First-principles data

HfWV2O8 (space group Pmmm) by LDA → energy of formation -2.96 eV per atom
YB12 (space group Fm-3m) by PBEsol → energy of formation -0.26 eV per atom
K8Sb5P (space group Cm) by r2SCAN+D3(BJ) (remark: doubtful: it includes the strain energy of another functional's geometry) → energy of formation -0.54 eV per atom
HfMo2N6Ti2Zr (space group Pm, No. 6) by MACE-MPA-0 (machine-learned potential) → energy of formation -1.26 eV per atom
C2TaY (space group R-3m, No. 166) by r²SCAN → energy of formation -0.70 eV per atom
F3Rh (space group R-3c, No. 167) by BLYP (remark: doubtful: it includes the strain energy of another functional's geometry) → energy of formation -1.71 eV per atom [experiment: formation enthalpy -143.6 kcal/mol, or -1.557 eV/atom (298 K)]
Fe3Co (space group Cmmm) by PBE → energy of formation -0.01 eV per atom
AgHfRbTe3 (space group P21/m, No. 11) by MACE-MPA-0+D3(BJ) (machine-learned potential) → energy of formation -0.76 eV per atom
LiFeP (space group P4/nmm) by WC (remark: doubtful: it includes the strain energy of another functional's geometry) → energy of formation -0.70 eV per atom
CdIn4Se8Zn (space group C2, No. 5) by PW91 → energy of formation -0.60 eV per atom
SiC (space group P63/mmc) by PBEsol → energy of formation 0.46 eV per atom [experiment: SiC (cubic, F-43m): formation enthalpy -66.9 kJ/mol (298 K)]
As2GaIn3PSb (space group Pm, No. 6) by MACE-MPA-0 (machine-learned potential) → energy of formation -0.22 eV per atom